First-principles data

According to LDA, α-magnesium pyrovanadate has a calculated E_g of 3.1 eV.